DFT results

r2SCAN+rVV10 gives ordered W0.5Mo0.5SSe (Cm) (+0.75% biaxial strain in the (100) plane) (remark: doubtful) a me* of 0.94 mₑ.
DFT-r2SCAN gives ordered Ge2Sn0.5Si0.5N4 (R3m) (-1% biaxial strain in the (0001) plane) a me* of 0.38 mₑ.
DFT (LDA) gives demicheleite-(I) (bismuth sulfoiodide) (-4.5% uniaxial strain along [100], other dimensions held) a me* of 0.26 mₑ.
DFT-PBEsol gives LaBiAl2O6 (Fm-3m) a me* of 0.24 mₑ.
GLLB-SC gives ordered In0.5Ga0.5N (Cm) (-1.5% uniaxial strain along [010]) a me* of 0.10 mₑ.
PW91 predicts that InCrO3 (Pna21) (+2.4% biaxial strain in the (100) plane) (remark: doubtful: the result may have an error that comes from the set-up or the analysis) has a me* of 0.36 mₑ.
DFT-r2SCAN gives Ba4InNbO8 (C2/m) (+1% biaxial strain in the (100) plane) (remark: doubtful) a me* of 2.01 mₑ.
PBE+U predicts that SrAl2SnO6 (Imm2) has a me* of 0.29 mₑ.